DFT results

r2SCAN gives Rh₂Ni (Immm, orthorhombic) a shear modulus of 115 GPa and a Young's modulus of 296 GPa.